DFT results

At the PBEsol on r2SCAN+rVV10 geometries level, perovskite-phase SrZrO3 with Ge occupying 1 of the Zr sites in 8 formula units (SG P-1, σ_ij = 0, pseudocubic a ≤ b ≤ c) (remark: not checked against measurements) shows a mean Born effective charge Z*_aa of Ge of 4.86 e, an average Z*_bb(Ge) of 4.84 e, a ⟨Z*_cc⟩ of Ge of 4.88 e, a mean Born effective charge Z*_aa of O of -2.75 e, an average Z*_bb(O) of -2.76 e and a ⟨Z*_cc⟩ of O of -2.76 e.